Q: What does HSE06 give for ZrO2 in P4/nbm?
A: The calculated energy gap is 5.7 eV.
As measured, ZrO2 (phase not stated) has a band gap of 5.8 eV (indirect).

Task: estimate the PET-OMat-S (machine-learned potential) result for SrTe3 in P-421m.
Answer: volume per atom 33 Å³/atom

Task: estimate the PET-MAD-S 1.6 (machine-learned potential) result for a neutral Pt vacancy (V_Pt) (5-fold site) in LuPt2Si2 in P4/nmm (30-atom cell, from the pure elements).
Answer: defect formation energy 2.9 eV

Task: estimate the PBEsol result for a (1 0 0) slab of MgRh2Ni in I-4m2 (5.6 Å film).
Answer: E_surf 2.1 J/m²

Q: What does r²SCAN give for a (001)-oriented film of MgY2Se3 (about 9 Å thick (on the ordered crystal's own axes), with Dy for the outermost Y)?
A: The density of states within about 0.2 eV of the Fermi energy is 1.667 states/eV per atom, the spin polarization ratio near the Fermi energy is -76.23 % and the maximum spin magnetic moment on a single atom is 4.555 Bohr magnetons.

Q: What does r2SCAN+rVV10 give for Bi substituting for Sb in a sheet of SbSe2 (1 in 12)?
A: The workfunction is 5.5 eV.

Q: What does HSE03 give for InGa2As2Sb in Imm2?
A: The calculated min. direct gap is 0.191 eV.

Task: estimate the HSE06 result for a neutral Hg-on-Si antisite in Cu2HgSiSe2Te2 in Fmm2 (32-atom cell, from the pure elements) (remark: doubtful: it includes the strain energy of another functional's geometry).
Answer: defect formation energy 1.6 eV

Task: estimate the r²SCAN result for a Li-for-Ag substitution (Li_Ag) (next to 10 Ag and 2 Al) in Ag2Al in P2/m (1 in 16).
Answer: substitution energy -0.6 eV

Task: estimate the HSE06 result for TiNiSnS3 in P21/m (remark: doubtful: it includes the strain energy of another functional's geometry).
Answer: formation energy per atom -0.9 eV/atom

Q: What does r2SCAN+SOC give for a (0 0 1) slab of Ti2Nb in I4/mmm (13.1 Å film)?
A: The E_surf is 1.7 J/m².

Task: estimate the HSE06 result for a neutral native Cl interstitial (Cl_i) in KNiIrCl6 in P312 (27-atom cell).
Answer: calculated largest gap near E_F 2.638 eV, calculated energy of the lowest unoccupied state relative to the highest occupied state 0.801 eV, net spin magnetic moment per cell 7 Bohr magnetons and maximum spin magnetic moment on a single atom 1.662 Bohr magnetons

Task: estimate the r²SCAN result for a neutral Cu interstitial (Cu_i) in BaGeOsO6 in P312 (27-atom cell).
Answer: net spin magnetic moment per cell 5.002 Bohr magnetons

Task: estimate the MS-PBEl result for a (1 1 0) slab of Pd4SiP in I41/amd (8.0 Å film).
Answer: workfunction 4.7 eV

Task: estimate the r²SCAN result for Ca2Pt2GaSn3 in Cm.
Answer: formation energy per atom -0.8 eV/atom

Task: estimate the HSE06 result for a C-for-O substitution (C_O) in fluorite CeO2 (3.85% C).
Answer: calculated energy of the lowest unoccupied state relative to the highest occupied state 1.333 eV, net spin magnetic moment per cell 2 Bohr magnetons and maximum spin magnetic moment on a single atom 0.744 Bohr magnetons

Q: What does r²SCAN give for the (110) surface of Pd2AuZn in Fm-3m (8.8 Å film)?
A: The density of states within about 0.2 eV of the Fermi energy is 0.241 states/eV per atom.

Task: estimate the r²SCAN result for Nb substituting for Cu in delafossite YCuO2 in R-3m (25% Nb) (remark: doubtful: the cells may differ in a second way, such as a distortion that only some of them made, so their differences needn't come from the stated change).
Answer: average distance from the impurity site to the 2 nearest atoms 1.914 Å and ΔV_atom/V_atom 2.845 %

Q: What does rev-vdW-DF2 give for Si2Sb2TeS5 in P1?
A: The ρ is 3.913 g/cc, the avg. NN distance r_NN is 2.317 Å, the lattice parameter along the a axis is 6.519 Å, the lattice parameter b is 6.589 Å, the lattice constant c is 7.619 Å and the average distance from Te to the nearest atom is 2.542 Å.

Task: estimate the PBEsol result for a (1 1 0) slab of L21 MgNi2Sb (10.8 Å film).
Answer: calculated energy gap 0.0 eV

Task: estimate the PET-MAD-S 1.6 (machine-learned potential) result for As substituting for Ge (site 1 of 3) in Ca2Pt3AuGe4 in C222 (1 in 12).
Answer: substitution energy -0.1 eV

Task: estimate the HSE06 result for IrAu8 in I4/mmm.
Answer: density of states within about 0.4 eV of the Fermi energy 0.399 states/eV per atom

Task: estimate the TM result for a Sb-for-Te substitution (Sb_Te) (site 3 of 4) in Cd2ZnSeTe2 in P3m1 (1 in 16) (remark: doubtful: the moment doesn't fit the electron count, so bands are partly filled on this k-mesh).
Answer: calculated energy of the lowest unoccupied state relative to the highest occupied state 0.000 eV

Q: What does PBEsol give for a (11-20) slab of Ce2In in P63/mmc (8.1 Å film)?
A: The E_surf is 0.9 J/m².